HSE06 hybrid DFT run on 4H-silicon carbide [P6₃mc], arsenic dopant on a silicon site, 4H polytype, quasi-cubic (k) Si site, charge +1 finished: on-site force constant of As along the softest direction = 30.0 eV/Å², As self-force constant in the principal direction of intermediate stiffness = 30.5 eV/Å², As self-force constant along the stiffest principal axis = 30.5 eV/Å²
scalar-relativistic LDA run on free pair of neutral arsenic and rhenium atoms, lowest electronic state found, relative to the separate atoms (remark: not checked against measurements) finished: interatomic potential at 0.8 Å = 490.0 eV, interatomic potential at 0.9 Å = 297.9 eV